Computed values

* 4H-SiC in P63mc, Cl on C's site next to a vacancy of C, 4H polytype, charge +2, spin 1/2, on the quasi-cubic site of C and the quasi-cubic site of C, about C1 symmetry, nucleus: Si with 2 C at 2.01 to 2.04 Å and 3 Si at 2.30 to 2.65 Å, 2.65 Å from the atom with the most spin: DD-PBE0 on HSE06 geometries (remark: the isotropic part lacks core polarization) A_iso(²⁹Si) 67.1 MHz, b(²⁹Si) (A∥ = a + 2b) -8.49 MHz
* the reaction NH3* + O* → NH2* + OH* on Ru(10-11): harmonic transition-state theory on optB88-vdW//rev-vdW-DF2 (remark: the same calculation in rev-vdW-DF2 missed its lab check on barriers) 200 °C forward rate constant per site at unit coverages, log10(k/s⁻¹) 3.0, 300 °C forward rate constant per site at unit coverages, log10(k/s⁻¹) 4.5, 400 °C forward rate constant per site at unit coverages, log10(k/s⁻¹) 5.6, log10 of the reverse reaction rate per site in s⁻¹ at unit coverages and 300 °C 6.5
* reaction YI3(g) → YI2(g) + I(g): r²SCAN-D4//ωB97X-D3(BJ) (remark: not checked against measurements) bond cleavage energy at 0 K 3.93 eV
* gaseous Ni(NMe2)2, name: bis(dimethylamido)nickel: ωB97M-V//ωB97X-D3(BJ) Ni(3d) character of the attached electron's orbital at the anion's equilibrium geometry 74 %, Ni(4s) character of the attached electron's orbital at the anion's equilibrium geometry 22 %, RMS orbital radius of the additional electron in the relaxed negative ion 1.2 Å